Sc4YN5 (No. 166) was studied in GGA-PBE, where its energy of formation equals -1.8 eV/atom.
CdAu2Rh4Li (No. 47) was studied in PET-OMat-S (machine-learned potential), where its energy of formation equals 0.1 eV/atom.
MgAgAs-type SnAuSc was studied in MACE-MPA-0 (machine-learned potential), where its energy of formation equals -0.8 eV/atom.
Within r²SCAN, NbHf2LuO8 (No. 35) (remark: doubtful: it includes the strain energy of another functional's geometry) is found to have an energy of formation of -3.6 eV/atom.
Within revTPSS, Li4Pt (No. 229) (remark: doubtful: it includes the strain energy of another functional's geometry) is found to have an energy of formation of -0.1 eV/atom.
Within GGA-PBE, ScGaZnO4 (R3m) is found to have an energy of formation of -2.4 eV/atom.
Within SevenNet-l3i5+D3(BJ) (machine-learned potential), SnHfSr2O6 (No. 124) is found to have an energy of formation of -2.9 eV/atom.
Pt2NI (No. 115) was studied in SCAN (remark: doubtful: it includes the strain energy of another functional's geometry), where its energy of formation equals 0.6 eV/atom.
InLiSe2 (No. 33) was studied in rSCAN (remark: doubtful: it includes the strain energy of another functional's geometry), where its energy of formation equals -1.0 eV/atom.
Within SevenNet-l3i5 (machine-learned potential), Ta3C2Si (No. 194) is found to have an energy of formation of -0.6 eV/atom.
Within GGA-PBEsol, WCuPb2S6 (No. 87) is found to have an energy of formation of -0.3 eV/atom.
Within PET-MAD-S 1.6 (machine-learned potential), MoW3Se5Te3 (No. 6) (remark: doubtful: it includes the strain energy of another functional's geometry) is found to have an energy of formation of -0.4 eV/atom.